Computed values

| Compound | Symmetry | Functional | Electron effective mass [m_e] |
|---|---|---|---|
| TaSe2H | R3m | SCAN | 0.56 |